Task: estimate the r2SCAN result for the S_C-S_C associate in 4H-SiC (4H polytype, charge state 0, at the C site with 4 Si neighbors at 1.89 Å and the C site with 4 Si neighbors at 1.88–1.90 Å) (remark: such values missed their lab check; the frozen core may make Si's shifts 10 to 20% too large).
Answer: initial-state Si 2p binding-energy shift from the perfect crystal (one atom 1.8 Å from the defect's centre) -0.30 eV, initial-state Si 2p binding-energy shift from the perfect crystal (one atom 2.6 Å from the defect's centre, the lower in value of 2 sorts there) -0.36 eV, initial-state Si 2p binding-energy shift from the perfect crystal (mean over 2 atoms 2.6 Å from the defect's centre, the higher in value of 2 sorts there) 0.52 eV, initial-state Si 2p binding-energy shift from the perfect crystal (mean over 2 atoms 3.2 Å from the defect's centre) 0.58 eV and initial-state Si 2p binding-energy shift from the perfect crystal (one atom 3.6 Å from the defect's centre) 0.62 eV